With r2SCAN+rVV10, we obtain for the (110) face of lithium bismuth zinc oxide Li₃BiZn₂O₆ in C2/m, No. 12 a surface energy of 1.10 J/m².

With r2SCAN+rVV10, we obtain for the (110) face of trirutile MgSb₂O₆ a surface energy of 1.62 J/m².

With r2SCAN, we obtain for the (001) face of barium titanium oxide BaTi₂O₅ in C2, No. 5 (remark: may be polar) a surface energy of 1.52 J/m².

With r2SCAN, we obtain for the (0001) face of Zr₁₅C₁₃O₄ in P3̄m1, No. 164 a surface energy of 0.09 J/m².

Calculations on the (211) surface of Y4Pd3 in I-43d with r2SCAN yield a surface energy of 1.10 J/m².

With r2SCAN, we obtain for the (001) surface of Bi5Ru2O12 in C2/m (remark: may be polar) a surface energy of 0.42 J/m².

Calculations on the (313̄) face of Li-Ni-Sn compound LiNiSn in P2₁/m, No. 11 (NSP calculation) with r2SCAN yield a surface energy of 0.93 J/m².

Calculations on the (101̄0) face of thorium rhodium arsenide Th₂Rh₁₂As₇ in P3̄, No. 147 with r2SCAN yield a surface energy of 1.35 J/m².

With r2SCAN, we obtain for the (010) surface of Cs3W2Si2N8 in Pmm2 a surface energy of 1.04 J/m².

Calculations on the (101̄) face of lithium copper oxide LiCuO₂ in C2/m, No. 12 with r2SCAN+U+rVV10 yield a surface energy of 0.48 J/m².

With r2SCAN, we obtain for the (131) surface of V5B6 in Cmmm a surface energy of 3.21 J/m².

With r2SCAN+rVV10, we obtain for the (001) face of SnYLaBa₂OS₂ in P4/nmm, No. 129 a surface energy of 0.46 J/m².

With r2SCAN, we obtain for the (111) face of Ti-Co compound TiCo₅ in P4/mmm, No. 123 a surface energy of 2.68 J/m².

With r2SCAN, we obtain for the (001) surface of V2W2IrPt3 in I-4m2 a surface energy of 2.78 J/m².

Calculations on the (101) face of tetragonal Y₂Ge₂O₇ with r2SCAN (remark: perhaps lowered by a distortion) yield a surface energy of 1.22 J/m².

Calculations on the (010) face of Zr-Ir-Au compound ZrIrAu in Cmcm, No. 63 with r2SCAN yield a surface energy of 1.56 J/m².